First-principles data

HSE12 predicts that a Pd-on-Au substitution in rhombohedral Ni2AuSn4 (space group R-3m) (1 in 4) has a density of states within about 0.4 eV of the Fermi energy of 0.262 states/eV per atom.
DFT-PBEsol gives a neutral H interstitial in Hf4NbC2N3 (space group I4mm) (50-atom cell) a density of states within about 0.4 eV of the Fermi energy of 0.279 states/eV per atom.
hybrid DFT (HSE06) gives the neutral La vacancy (next to 4 Sb and 2 Se) in tetragonal La2SbSe (space group P4/mmm) (32-atom cell) (remark: doubtful) a density of states within about 0.4 eV of the Fermi energy of 0.287 states/eV per atom.
DFT-PBEsol predicts that a Zn-on-Ge substitution in tetragonal Mn2PtGe (space group P4/mmm) (1 in 8) has a density of states within about 0.4 eV of the Fermi energy of 0.710 states/eV per atom, a degree of spin polarisation around EF of -13.18 % and a maximum site-projected spin moment of 2.560 μB.
DFT (r2SCAN) predicts that a neutral Al antisite on the Mn site in tetragonal Mn2AgAl3 (space group P4/mmm) (24-atom cell) has a density of states within about 0.4 eV of the Fermi energy of 0.389 states/eV per atom, a degree of spin polarisation around EF of -10.70 %, a cell spin magnetic moment of 19.55 μB and a maximum site-projected spin moment of 3.028 μB.
DFT-PBEsol predicts that a Cd-on-Sn substitution in Cr3Si-type Mo3Sn (1 in 8) has a density of states within about 0.4 eV of the Fermi energy of 0.565 states/eV per atom.
hybrid DFT (HSE06) predicts that a neutral C interstitial defect in trigonal ZnIr2Sn2 (space group P-3m1) (30-atom cell) has a density of states within about 0.4 eV of the Fermi energy of 0.226 states/eV per atom.
r2SCAN+D3(BJ)-ATM gives Ta6Nb2CN3 (space group P2/m) a density of states within about 0.4 eV of the Fermi energy of 0.397 states/eV per atom.
vdW-DF-cx predicts that As substituting for Ge in La2Cu2GeSn (space group P-6m2) (1 in 4) has a density of states within about 0.4 eV of the Fermi energy of 0.611 states/eV per atom.
BLYP gives Br substituting for S in TiS (space group P-6m2) (1 in 18) a density of states within about 0.4 eV of the Fermi energy of 0.403 states/eV per atom.
HSE06+D3(BJ) predicts that a Br-on-Se substitution (site 1 of 9) in trigonal Hf5Se9Te (space group P3m1) (1 in 27) has a density of states within about 0.4 eV of the Fermi energy of 0.180 states/eV per atom.
r2SCAN+D3(BJ)-ATM+SOC predicts that a Li-on-Mg substitution in tetragonal Ca2MgPt4Al3 (space group P-4m2) (1 in 4) has a density of states within about 0.4 eV of the Fermi energy of 0.372 states/eV per atom.